Calculated properties

At the optB86b-vdW level, a neutral S vacancy in MoSSe (P-6m2) (24-atom cell, from the pure elements) (remark: doubtful: it includes the strain energy of another functional's geometry) shows a formation energy of 3.52 eV.

According to r2SCAN, AlCu (C2/m) has a volume of 13.2 Å³/atom.

According to PBEsol, the (001) surface of Mg6SiSn2 (Immm) (14.0 Å film) has an electron affinity of 3.80 eV.

At the PBE level, CdMgSe₂ (I4̄2d) shows a calculated band gap of 1.57 eV.